Computed values

| Formula | Symmetry | System | Functional | Remark | Result |
|---|---|---|---|---|---|
| diamond cubic elemental silicon | Fd-3m | (S_Si–Pt_Si) defect complex, charge 0, spin 1, about C3v symmetry, nucleus: Si with 4 Si at 2.35 to 2.36 Å, 5.81 Å from the atom with the most spin, mean of 3 alike | r2SCAN on HSE06 geometries | the ground state is unsure; sensitive to the k-mesh | net spin on the atom (in its Voronoi cell) 0.009 electrons |
| α-cristobalite SiO2(101) with 4.9 single silanols per nm² | - | band of the O-H stretch of hydrogen-bonded OH bonded to Si (one mode per cell) at the reacting site after the step O-H* + MoOCl4 → O-MoOCl3* + HCl, 1.6 nm² cell | GGA-PBEsol | not checked against measurements; the product may have lower forms; rough, from few k-points | infrared intensity (per cell, summed over both in-plane directions) 920 km/mol |
| β-gallium sesquioxide | C2/m | Pb_Ga defect, 6-fold O-coordinated Ga site, mean distance 2.00 Å, total magnetic moment 1 μB for q = 0 and 0 μB for q = -1 | HISS | one charge is never the lowest (negative U); the host also self-traps holes; such values missed their lab check | emission width at 0 K (hole capture at charge -1) 0.55 eV |
| reaction Ni(tmeda)Cl2* + H* → Ni(tmeda)Cl* + HCl* on Ni/Si-terminated NiSi(111) precovered with 2.6 H per nm² | - | 1.54 nm² cell, tmeda: tetramethylethylenediamine | optB88-vdW//rev-vdW-DF2 | the same calculation in rev-vdW-DF2 missed its lab check on clean surfaces' barriers; it binds differently on the clean surface; the clean surface's cell may differ in width; the clean surface's value is doubtful | energy of the transition state less that on the clean surface, both relative to the gas 0.87 eV |